First-principles data

rhombohedral Hg3SnF6 in R-3, #148 by r2SCAN -> net magnetic moment 0.00 μB per atom
orthorhombic Fe3OCl6 in Amm2, #38 by r2SCAN+U+rVV10 (remark: the magnetic order is undecided) -> net magnetic moment 0.40 μB per atom
TmAu in Cmcm by PBE -> shear modulus 18 GPa, Young's modulus 50 GPa
trigonal KCu2MoF6 in P312, #149 by r2SCAN+U -> formation energy -1.99 eV per atom